First-principles data

Within DFT-HSE06, RbNaZnO2 in C2/c, no. 15 is found to have a theoretical smallest direct gap of 3.394 eV.